MnPd3Pt2 in C2 | BLYP (remark: not the ground state; doubtful: it includes the strain energy of another functional's geometry) | energy of mixing ΔE_mix (reference states: MnPt₅ and MnPd₅, both in space group C2/m) -26.60 meV atom⁻¹